Calculated properties

Compound & Space group & Method & Atomic volume [Å3/atom] \\
\hline
MgGaF5 & #1 & r2SCAN0 & 11.9 \\